Computed values

We ran scalar-relativistic CCSD(T) on an isolated pair of neutral Ru and Ag atoms (lowest electronic state found, relative to the separate atoms) (remark: not checked against measurements; less sure, as one determinant describes the pair poorly) and found that its interaction energy at a separation of 0.5 Å is 2971.3 eV.

We ran scalar-relativistic MP2 on an isolated Ni⁰–Mo⁰ atom pair (lowest state found, referenced to the free atoms) (remark: not checked against measurements; far from CCSD(T), as second order isn't enough) and found that its interaction energy at a separation of 1.4 Å is 10.43 eV and its interaction energy at a separation of 1.5 Å is 4.428 eV.